Calculated properties

Zr₃S₃Se₂Te [Cm, #8], (001)-plane biaxial strain: -0.75% by r²SCAN+D3(BJ) → longest distance from Se to its first shell of neighbours 2.710 Å, strain normal to the (001) plane 0.360 %
ZnBe₃SeTe₃ [Pm, #6], (100)-plane biaxial strain: +1% by HSE06 hybrid DFT → longest distance from Se to its first shell of neighbours 2.469 Å, strain normal to the (100) plane -0.458 %
ordered Cd₀.₇₅Zn₀.₂₅Se [Amm2, #38] by HSE06 hybrid DFT → longest distance from Se to its first shell of neighbours 2.675 Å
ordered Cd₀.₄Zn₀.₆S₀.₄Se₀.₆ [Imm2, #44] by r2SCAN meta-GGA → longest distance from Se to its first shell of neighbours 2.629 Å
Ca₃SeC₃ [Cmmm, #65], uniaxial [010] strain of +0.5% by HSE06 hybrid DFT → longest distance from Se to its first shell of neighbours 2.992 Å, mean transverse strain -0.061 %
ordered Mg₀.₇₅Zn₀.₂₅Se₀.₂₅Te₀.₇₅ [Cm, #8], (100)-plane biaxial strain: -1.5% by HSE06 hybrid DFT → longest distance from Se to its first shell of neighbours 2.615 Å, strain normal to the (100) plane 1.095 %
Pb2Sn2SSe3 [Pmm2] by r2SCAN meta-GGA → longest distance from Se to its first shell of neighbours 3.226 Å
Cd₃PbSe₃Te [Pmm2, #25] by r2SCAN meta-GGA → longest distance from Se to its first shell of neighbours 2.988 Å